PbSrHf₂O₆ in Fm3̄m, cubic by SevenNet-l3i5+D3(BJ) (machine-learned potential) => incompressibility 170 GPa
HgCoF₅ in P2₁/c, monoclinic by PBE+U => lattice constant a 5.520 Å, unit-cell parameter b 10.27 Å, length of lattice vector c 7.713 Å, angle between the a and c axes of the conventional cell 109.1 degrees
CsMnMo₂O₈ in P1̄, triclinic by r²SCAN => maximum local spin moment 3.700 μB
Cd₂ZnTe₃ in I4̄m2, tetragonal by GGA-PBE => elastic stiffness constant C33 51.26 GPa, elastic stiffness constant C44 20.97 GPa, ν_H 0.319, polycrystalline P-wave velocity 3.262 km s⁻¹, polycrystalline shear wave velocity 1.683 km s⁻¹, θ_D from the mean sound velocity 173.3 K